Crystal; Space group; Functional; Result
Pr5Ta2O12; C2/m, #12; r2SCAN; "Ta–O nearest-neighbor distance 1.96 Å; Pr–O nearest-neighbor distance 2.40 Å"
Fe7Co; Pmmm, #47; r2SCAN; "ε_2^inter(0.5 eV) 27; ε_2^inter(0.75 eV) 18; ε_2^inter(1 eV) 19; ε_2^inter(1.25 eV) 21; ε_2^inter(1.5 eV) 21; ε_2^inter(2 eV) 18"